At the r2SCAN+SOC level, conduction electrons in monoclinic Bi3 O6 Sc1 (P21/c, no. 14) shows a Seebeck coefficient S at T = 600 K and doping concentration 1e+18 cm⁻³ of -552 uV/K, a Seebeck coefficient S at T = 600 K and doping concentration 1e+19 cm⁻³ of -356 uV/K, a Seebeck coefficient S at T = 600 K and doping concentration 1e+20 cm⁻³ of -185 uV/K and a Seebeck coefficient S at T = 600 K and doping concentration 1e+21 cm⁻³ of -112 uV/K. According to HSE06+SOC, conduction electrons in triclinic Ba1 O7 P2 Zn1 (P-1, no. 2) has a Seebeck coefficient S at T = 600 K and doping concentration 1e+18 cm⁻³ of -501 uV/K, a Seebeck coefficient S at T = 600 K and doping concentration 1e+19 cm⁻³ of -306 uV/K and a Seebeck coefficient S at T = 600 K and doping concentration 1e+20 cm⁻³ of -130 uV/K. At the HSE06+SOC level, conduction electrons in hydrohalite (NaCl·2H2O) shows a Seebeck coefficient S at T = 600 K and doping concentration 1e+18 cm⁻³ of -488 uV/K, a Seebeck coefficient S at T = 600 K and doping concentration 1e+19 cm⁻³ of -292 uV/K and a Seebeck coefficient S at T = 600 K and doping concentration 1e+20 cm⁻³ of -120 uV/K. According to HSE06+SOC, hole-type charge carriers in cubic As1 Au1 Sr2 (Fm-3m, no. 225) has a Seebeck coefficient S at T = 600 K and doping concentration 1e+18 cm⁻³ of 549 uV/K, a Seebeck coefficient S at T = 600 K and doping concentration 1e+19 cm⁻³ of 362 uV/K, a Seebeck coefficient S at T = 600 K and doping concentration 1e+20 cm⁻³ of 186 uV/K and a Seebeck coefficient S at T = 600 K and doping concentration 1e+21 cm⁻³ of 89 uV/K.